DFT results

formula & space group & case & theory & remark & result & measured \\
\hline
ordered Ge₀.₂₅Si₀.₇₅ & Pmn2₁ & - & HSE06@PBE & - & theoretical band gap Eg 1.10 eV & - \\
ordered In₀.₇₅Ga₀.₂₅Se & - & 2D sheet & LDA & doubtful & IP 6.21 eV & - \\
AlGa₂In₃As₆ & P3m1 & - & PET-MAD-S 1.6 (machine-learned potential) & - & formation energy per atom -0.41 eV/atom & - \\
ordered Sn₀.₅Ge₀.₅Se & Pmc2₁ & 2D sheet, 3 layers thick & rev-vdW-DF2 & - & energy of cleavage 0.52 J/m2 & - \\
Pt2Mo-type VNi2 & Immm & (001) surface, 3.8 Å film & r²SCAN & doubtful: it includes the strain energy of another functional's geometry & surface energy σ 3.00 J/m2 & - \\
BiSb₃SeTe₅ & Cm & - & PBE+D3(BJ) & - & cell length a 7.381 Å; b-axis length 4.261 Å; length of lattice vector c 19.89 Å & - \\
zincblende CdSe (110) & - & d_slab = 10.9 Å & LDA & - & electron affinity (EA) 4.48 eV & CdSe (P63mc): electron affinity 4.95 eV (approximate value) \\
4H-ZnS & P63mc & P substituting for S (site 1 of 2), 1 in 16 & HSE03 & doubtful & cell spin magnetic moment 0.000 Bohr magnetons; max. atomic spin moment ms 0.000 Bohr magnetons & - \\
ordered GaAs₀.₇₅Sb₀.₂₅ & R3m & Sn-for-Ga substitution (SnGa) (site 2 of 4), 6.25% Sn doping & PBE & - & cell length a 4.194 Å; length of lattice vector c 40.82 Å; ⟨d⟩ from the doped site to its 4 NNs 2.744 Å; relative change in mean atomic volume 2.409 % & - \\
rutile SnO₂ (001) & P4₂/mnm & d_slab = 8.1 Å & r²SCAN & doubtful: it includes the strain energy of another functional's geometry & surface energy σ 2.26 J/m2 & - \\
ZnBa₂TeO₆ & Fm3̄m & - & PBE & - & formation energy per atom -1.81 eV/atom & - \\
Pt₃TeSe₅ & P3m1 & Bi-for-Se substitution (BiSe) (site 3 of 5), site fraction 1/20 & PBE+D3(BJ) & - & energy of substitution 0.29 eV & - \\
Mg6SeSTe4 & Cm & - & r²SCAN & - & mean Se–neighbor distance (6 nearest neighbors) 2.810 Å; mean S–neighbor distance (6 nearest neighbors) 2.745 Å & - \\
GaAlSb2 & P3m1 & neutral Sb-on-Ga antisite (site 2 of 3), 36-atom cell, from the pure elements & PBE+D3(BJ) & doubtful: it includes the strain energy of another functional's geometry & E_f 1.73 eV & - \\
HfSiO₄ & I4₁/amd & neutral Hf vacancy defect (VHf), supercell of 36 atoms & PBE & doubtful & cell spin magnetic moment 4 Bohr magnetons & - \\
Zn₃Au₇Cu₂ & P6̄2m & - & PET-OMAD-S (machine-learned potential) & - & V/N 15.5 Å³ per atom & - \\